Relaxed structures from a DFT study of the reaction Mo(CH2CHCH2)Cp(CO)2* → MoCp(CO)2* + CH2CHCH2* on Mo(110) precovered with 9.1 NH per nm²

They can include metastable forms and reference structures, such as a clean host or a free molecule. Learned potentials proposed many of the starting structures, and made any amorphous part.

A slab (H16Mo100N16), relaxed in rev-vdW-DF2 with the first 50 atoms held:
132
Lattice="13.6343 0 0 -4.5448 12.8545 0 0 0 25" pbc="T T F"
Mo 0 0 6
Mo 2.727 0 6
Mo 5.454 0 6
Mo 8.181 0 6
Mo 10.907 0 6
Mo -0.909 2.571 6
Mo 1.818 2.571 6
Mo 4.545 2.571 6
Mo 7.272 2.571 6
Mo 9.998 2.571 6
Mo -1.818 5.142 6
Mo 0.909 5.142 6
Mo 3.636 5.142 6
Mo 6.363 5.142 6
Mo 9.089 5.142 6
Mo -2.727 7.713 6
Mo 0 7.713 6
Mo 2.727 7.713 6
Mo 5.454 7.713 6
Mo 8.181 7.713 6
Mo -3.636 10.284 6
Mo -0.909 10.284 6
Mo 1.818 10.284 6
Mo 4.545 10.284 6
Mo 7.272 10.284 6
Mo 0.909 1.286 8.226
Mo 3.636 1.286 8.226
Mo 6.363 1.286 8.226
Mo 9.089 1.286 8.226
Mo 11.816 1.286 8.226
Mo 0 3.856 8.226
Mo 2.727 3.856 8.226
Mo 5.454 3.856 8.226
Mo 8.181 3.856 8.226
Mo 10.907 3.856 8.226
Mo -0.909 6.427 8.226
Mo 1.818 6.427 8.226
Mo 4.545 6.427 8.226
Mo 7.272 6.427 8.226
Mo 9.999 6.427 8.226
Mo -1.818 8.998 8.226
Mo 0.909 8.998 8.226
Mo 3.636 8.998 8.226
Mo 6.363 8.998 8.226
Mo 9.089 8.998 8.226
Mo -2.727 11.569 8.226
Mo 0 11.569 8.226
Mo 2.727 11.569 8.226
Mo 5.454 11.569 8.226
Mo 8.181 11.569 8.226
Mo 7.277 2.59 10.403
Mo 0.917 5.11 10.438
Mo 3.638 5.094 10.438
Mo 6.378 5.143 10.428
Mo 11.801 5.118 10.422
Mo 9.066 5.16 10.426
Mo -2.717 7.685 10.437
Mo 5.493 7.688 10.429
Mo 8.193 7.705 10.432
Mo 7.311 10.306 10.444
Mo 0.934 12.843 10.446
Mo 3.674 12.851 10.448
Mo 0.012 0.015 10.471
Mo 10.933 0.009 10.461
Mo -0.895 2.572 10.489
Mo 1.818 2.555 10.467
Mo 4.554 2.553 10.462
Mo 10 2.572 10.467
Mo 0.005 7.67 10.461
Mo 2.77 7.666 10.499
Mo -3.613 10.28 10.464
Mo -0.887 10.264 10.462
Mo 1.865 10.252 10.472
Mo 4.6 10.253 10.47
Mo -1.809 12.846 10.463
Mo 6.412 1.122 12.624
Mo 8.963 1.322 12.617
Mo 5.492 3.648 12.65
Mo 8.125 3.863 12.576
Mo 10.764 3.957 12.6
Mo 4.614 6.125 12.648
Mo -0.849 6.456 12.631
Mo 7.243 6.467 12.65
Mo 10.008 6.482 12.565
Mo -0.117 3.894 12.693
Mo 1.905 6.387 12.69
Mo 3.955 8.845 12.743
Mo 1.079 8.935 12.726
Mo -1.673 9.024 12.7
Mo 9.305 9.01 12.659
Mo 6.668 9.058 12.654
Mo 2.782 11.402 12.672
Mo 0.082 11.486 12.744
Mo 3.668 1.185 12.759
Mo 0.9 1.278 12.772
Mo 11.723 1.311 12.754
Mo 2.679 3.774 12.77
Mo -2.628 11.591 12.766
Mo 5.488 11.574 12.753
Mo 8.274 11.594 12.757
N 5.568 7.64 13.794
N 12.009 3.076 13.912
N -0.4 7.985 13.939
N 2.436 8.008 13.911
N 5.077 0.285 13.958
N 2.222 0.373 14.025
N 10.207 0.447 13.956
N 13.057 0.408 13.995
N 4.113 2.865 13.957
N 1.19 3.005 13.986
N 3.166 5.421 13.968
N -1.336 10.608 13.986
N 1.409 10.557 13.963
N 4.109 10.563 13.956
N 6.851 10.639 13.971
N 9.587 10.577 13.965
H 5.579 7.627 14.823
H 12.081 3.045 14.934
H 2.488 7.902 14.932
H 5.161 0.212 14.977
H 10.22 0.424 14.982
H 13.101 0.375 15.021
H 4.196 2.805 14.978
H 1.202 2.94 15.011
H 3.213 5.422 14.993
H -0.313 7.971 14.961
H -1.252 10.537 15.005
H 1.525 10.514 14.982
H 4.102 10.546 14.983
H 9.675 10.54 14.986
H 6.908 10.597 14.995
H 2.269 0.338 15.05
